Calculated properties

a-In–Ga–Zn–O with cation ratio In:Ga:Zn = 3:1:2, O atom (bonded to 1 In, 1 Ga and 1 Zn; to 2 In, 1 Ga and 1 Zn without the defect; 3.43 Å from the defect) at interstitial H (charge -1; as a hydroxyl; nearest metals Zn at 2.3 Å, In at 2.4 Å, In at 2.7 Å, In at 2.8 Å and In at 3.0 Å) by LAK on r²SCAN geometries (remark: such values missed their lab check; a learned potential made the glass; metals trap two of the electrons, and in HSE06 such forms are almost never as stable as charge +1; includes a lasting rearrangement of the glass) → NQCC C_Q for ¹⁷O 3.16 MHz